Calculated properties

Task: estimate the detailed balance with unit sticking on RPBE//rev-vdW-DF2 result for the SiBrI3 adsorbate on the Si termination of TiSi(210) (axis convention b < c < a) (remark: the same calculation in rev-vdW-DF2 missed its lab check on binding energies; an adsorbate has partly split; some starts fell apart, so it may be short-lived).
Answer: base-10 logarithm of the desorption rate constant in s⁻¹ at 200 °C 8.4, base-10 logarithm of the desorption rate constant in s⁻¹ at 300 °C 9.8 and base-10 logarithm of the desorption rate constant in s⁻¹ at 400 °C 10.8

Task: estimate the detailed balance with unit sticking on r2SCAN+rVV10//rev-vdW-DF2 result for CH3CHNCH3 on the Al/Ir-terminated (110) surface of IrAl (remark: the same calculation in rev-vdW-DF2 missed its lab check on binding energies).
Answer: base-10 logarithm of the desorption rate constant in s⁻¹ at 200 °C 1.7, base-10 logarithm of the desorption rate constant in s⁻¹ at 300 °C 4.7 and base-10 logarithm of the desorption rate constant in s⁻¹ at 400 °C 6.7

Q: What does detailed balance with unit sticking on optB88-vdW//rev-vdW-DF2 give for CpH adsorbed on Si-terminated HfSi(210) (axes b < c < a) (remark: the same calculation in rev-vdW-DF2 missed its lab check on binding energies)?
A: The base-10 logarithm of the desorption rate constant in s⁻¹ at 200 °C is 6.3, the base-10 logarithm of the desorption rate constant in s⁻¹ at 300 °C is 8.3 and the base-10 logarithm of the desorption rate constant in s⁻¹ at 400 °C is 9.7.

Q: What does detailed balance with unit sticking on optB88-vdW//rev-vdW-DF2 give for Al(N(CH3)2)2(CH3) adsorbed on Al-terminated γ-TiAl(110) (remark: the same calculation in rev-vdW-DF2 missed its lab check on binding energies)?
A: The base-10 logarithm of the desorption rate constant in s⁻¹ at 200 °C is -7.1, the base-10 logarithm of the desorption rate constant in s⁻¹ at 300 °C is -2.3 and the base-10 logarithm of the desorption rate constant in s⁻¹ at 400 °C is 1.1.